Simulation summary

Formula; Symmetry; Case; Theory; Remark; Formation energy [eV]
Ca3NTe; Pm-3m, cubic; neutral V_Ca, 40-atom cell, chemical potentials of the pure elements; MACE-MPA-0 (machine-learned potential); -; -0.05
CoRuVSi3; R3m, rhombohedral; neutral H_i, 24-atom cell, chemical potentials of the pure elements; rev-vdW-DF2; doubtful: it includes the strain energy of another functional's geometry; 0.41